First-principles data

orthorhombic strontium gold germanide (Sr₂AuGe) in Amm2, no. 38 / DFT-PBEsol (remark: without LO-TO splitting) / highest optical phonon frequency at Γ 172 1/cm
tetragonal AuCu₂In intermetallic in P4/mmm, no. 123 / DFT (LDA) (remark: without LO-TO splitting) / highest optical phonon frequency at Γ 220 1/cm
tetragonal Ti₃Au intermetallic in P4/mmm, no. 123, +1% biaxial strain in the (001) plane / BEEF-vdW (remark: without LO-TO splitting) / highest optical phonon frequency at Γ 285 1/cm
rhombohedral InAl₃NSb₃ in R3m, no. 160 / DFT (LDA) (remark: without LO-TO splitting) / highest optical phonon frequency at Γ 684 1/cm